Crystal, Case, Functional, Remark, Result
Ti3AlC(001)–amorphous HfO2–Ti3AlC(001) junction, O atom (bonded to 2 Hf at 2.00 to 2.05 Å and 1 Ti at 2.02 Å; 2.0 Å into the amorphous HfO2 from the electrode's outer plane) in a stack, r²SCAN ΔSCF, atoms' shifts narrowly missed their lab check; one small model of the interface; the stack's own moments are left out; the oxide's binding energies are probably too high, "O 1s binding energy relative to the Fermi level, calibrated to one measured line 530.87 eV"
amorphous SiO2 with 4.1 OH per nm², "reaction O-H* + Mo(C6H6)2 → O-Mo(C6H6)(C6H6·H)* at a full inhibitor layer of (dimethylamino)trimethylsilane (bound by SiMe3(NMe2) + H* → SiC3H9* + C2H7N; 2.8 per nm²), less one molecule per cell,, 1.45 nm² cell", optB88-vdW//r²SCAN+rVV10, not checked against measurements; a structure isn't fully relaxed; one patch of a glass that a learned potential made; the slab has a lower form, "ΔE‡ relative to the separated reactants 1.17 eV; transition-state energy difference between the inhibited and uninhibited surfaces (inhibited − uninhibited, each at its best site) 1.58 eV; ΔEr for forming the adsorbed products from the non-interacting reactants -0.26 eV"